Calculated properties

formula & method & remark & barrier to pass through the sheet from where it lands [eV] \\
\hline
one Br guest atom on suspended monolayer graphene with a V$_{2}$ vacancy in which the 4 rim carbons are replaced by O & HSE06-D3(BJ) on r2SCAN+rVV10 geometries & r2SCAN+rVV10 missed the one such barrier measured; bonds of the sheet break open; the atom probably desorbs more easily than it passes; partly strain, at r2SCAN+rVV10's lattice constant & 3.21 \\